Task: estimate the r²SCAN result for Zn$_2$RhMn (I4/mmm, no. 139).
Answer: σ$_{abs}$/V for a small spherical nanoparticle in water at λ = 400–700 nm 14 μm²/μm³ and σ$_{abs}$/V for a small spherical nanoparticle in water at λ = 700–1350 nm 8.3 μm²/μm³

Q: What does r²SCAN give for Sr2Ni2In3 (C2/m)?
A: The σ$_{abs}$/V for a small spherical nanoparticle in water at λ = 400–700 nm is 21 μm²/μm³ and the σ$_{abs}$/V for a small spherical nanoparticle in water at λ = 700–1350 nm is 6.8 μm²/μm³.

Task: estimate the r²SCAN result for CaZn2Ga2 (I4/mmm).
Answer: σ$_{abs}$/V for a small spherical nanoparticle in water at λ = 400–700 nm 15 μm²/μm³ and σ$_{abs}$/V for a small spherical nanoparticle in water at λ = 700–1350 nm 6.2 μm²/μm³

Q: What does r²SCAN give for NbPd9Zn2 (P4/mmm)?
A: The σ$_{abs}$/V for a small spherical nanoparticle in water at λ = 400–700 nm is 12 μm²/μm³ and the σ$_{abs}$/V for a small spherical nanoparticle in water at λ = 700–1350 nm is 3.6 μm²/μm³.

Task: estimate the r²SCAN result for NbCo2Pd (P4/mmm).
Answer: σ$_{abs}$/V for a small spherical nanoparticle in water at λ = 400–700 nm 6.3 μm²/μm³ and σ$_{abs}$/V for a small spherical nanoparticle in water at λ = 700–1350 nm 1.6 μm²/μm³

Q: What does r²SCAN give for Cd$_3$MgLi$_4$ (P$\bar{4}$m2, no. 115)?
A: The σ$_{abs}$/V for a small spherical nanoparticle in water at λ = 400–700 nm is 30 μm²/μm³ and the σ$_{abs}$/V for a small spherical nanoparticle in water at λ = 700–1350 nm is 1.5 μm²/μm³.

Q: What does r²SCAN give for BiSn$_2$Ag$_2$ (P4/mbm, no. 127)?
A: The σ$_{abs}$/V for a small spherical nanoparticle in water at λ = 400–700 nm is 8.5 μm²/μm³ and the σ$_{abs}$/V for a small spherical nanoparticle in water at λ = 700–1350 nm is 1.9 μm²/μm³.

Q: What does r²SCAN give for RhV$_2$Nb (P4$_2$/mmc, no. 131)?
A: The σ$_{abs}$/V for a small spherical nanoparticle in water at λ = 400–700 nm is 10 μm²/μm³ and the σ$_{abs}$/V for a small spherical nanoparticle in water at λ = 700–1350 nm is 2.5 μm²/μm³.

Q: What does r²SCAN give for Sn$_5$Ni$_5$NbTi$_4$ (R3m, no. 160)?
A: The σ$_{abs}$/V for a small spherical nanoparticle in water at λ = 400–700 nm is 10 μm²/μm³ and the σ$_{abs}$/V for a small spherical nanoparticle in water at λ = 700–1350 nm is 1.1 μm²/μm³.

Task: estimate the r²SCAN result for Cu$_3$Ca$_5$ (I4/mcm, no. 140).
Answer: σ$_{abs}$/V for a small spherical nanoparticle in water at λ = 400–700 nm 46 μm²/μm³ and σ$_{abs}$/V for a small spherical nanoparticle in water at λ = 700–1350 nm 4.7 μm²/μm³

Task: estimate the r²SCAN result for Ti4Ir5Zn (P4/mmm).
Answer: σ$_{abs}$/V for a small spherical nanoparticle in water at λ = 400–700 nm 9.2 μm²/μm³ and σ$_{abs}$/V for a small spherical nanoparticle in water at λ = 700–1350 nm 4.1 μm²/μm³

Task: estimate the r²SCAN+rVV10 result for InLa$_5$Te$_4$ (I4/m, no. 87).
Answer: σ$_{abs}$/V for a small spherical nanoparticle in water at λ = 400–700 nm 20 μm²/μm³ and σ$_{abs}$/V for a small spherical nanoparticle in water at λ = 700–1350 nm 11 μm²/μm³